Computed values

Compound	Symmetry	Theory	Result	experiment
tetragonal RaAl2Se4	I422	DD-r2SCANH with spin-orbit coupling	calculated band gap 4.75 eV	-
cubic Li5Mg4SiAs3	P-43m	HSE	calculated least direct gap 1.04 eV	-
monoclinic Rb2SiTe2S	C2/m	r²SCAN	formation energy -0.96 eV/atom	-
Sr(N3)2	Fddd	the RPA on formation and cohesion (on r2SCAN's orbitals)	formation energy by the RPA -0.03 eV per atom; cohesive energy by the RPA 4.33 eV per atom	formation enthalpy = 8.8 kJ/mol (298 K)